| formula | symmetry | case | theory | result |
|---|---|---|---|---|
| CsLiS | P-6m2, no. 187 | - | HSE06 | theoretical E_g^dir 3.495 eV |
| Hg2Zn3Se4Te | R3m, no. 160 | (0001) biaxial strain, ε = -0.5% | Stillinger-Weber (force field) | min. optical phonon freq. at Γ (imag. as negative) 31.09 cm-1 |